{"formula": "Ta2CrRuN2", "sg": "P4mm, No. 99", "xc": "HSE06", "density of states N(E) averaged over approximately EF ± 0.4 eV [states/eV per atom]": 0.308, "highest Γ-point phonon frequency of the simulation cell [cm⁻¹]": 639.0, "E_mix (ref. TaCrN and TaRuN, both P4/nmm) [meV atom⁻¹]": 15.16}